Calculated properties

MACE-MPA-0 (machine-learned potential) predicts that a (0 0 1) slab of BaLa2ZrO6 (P21/c) (film 9.0 angstroms in thickness) has a surface formation energy of 0.66 J/m².

DFT-PBEsol gives a (1 0 0) slab of Li2VAlO4 (Pmmn) (film 10.1 angstroms in thickness) a surface formation energy of 0.72 J/m².

RPBE gives the (11-20) surface of alpha-GeTe (R3m) (16.9 Å film) (remark: doubtful: it includes the strain energy of another functional's geometry) a surface formation energy of 0.11 J/m².

SevenNet-l3i5 (machine-learned potential) gives a (11-20) slab of RuCoAl4 (R-3m) (film 6.1 angstroms in thickness) a surface formation energy of 1.28 J/m².

PET-OMat-S (machine-learned potential) predicts that the (100) surface of InAl2P2As (Imm2) (6.0 Å film) has a surface formation energy of 0.73 J/m².

DFT-PBEsol gives the (111) surface of W3Ag (Pm-3m) (9.2 Å film) a surface formation energy of 2.71 J/m².

DFT-PBE predicts that a (0 1 0) slab of ordered Ge0.5Si0.5O2 (Cc) (film 13.3 angstroms in thickness) has a surface formation energy of 1.50 J/m².

PET-OMat-S (machine-learned potential) predicts that a (11-20) slab of AuAlTe2 (P3m1) (film 4.4 angstroms in thickness) has a surface formation energy of -0.01 J/m².

DFT-PBE predicts that the (11-20) surface of HfSiC2 (P3m1) (8.3 Å film) has a surface formation energy of 1.45 J/m².

SevenNet-0 (machine-learned potential) gives the (11-20) surface of LaNi2Si (R-3m) (6.0 Å film) a surface formation energy of 1.03 J/m².

DFT-PBE predicts that a (0 1 0) slab of ZrPtGe2 (Pmn21) (film 12.5 angstroms in thickness) has a surface formation energy of 1.09 J/m².

SevenNet-l3i5 (machine-learned potential) predicts that the (100) surface of Sr2TiNbO6 (I4/m) (5.6 Å film) has a surface formation energy of 0.77 J/m².

PBE+D3 predicts that a (1 0 0) slab of orthorhombic Ag3Sn (film 7.3 angstroms in thickness) (remark: doubtful: it includes the strain energy of another functional's geometry) has a surface formation energy of 1.03 J/m².

DFT-PBE gives the (010) surface of In2GaAlAs4 (Cm) (10.4 Å film) (remark: doubtful: it includes the strain energy of another functional's geometry) a surface formation energy of 0.51 J/m².

revPBE predicts that a (1 1 0) slab of NaCl-type ScBi (film 6.3 angstroms in thickness) (remark: doubtful: it includes the strain energy of another functional's geometry) has a surface formation energy of 0.86 J/m².

PBEsol+D3(BJ) gives a (0 0 1) slab of B1 RbF (film 11.2 angstroms in thickness) a surface formation energy of 0.43 J/m².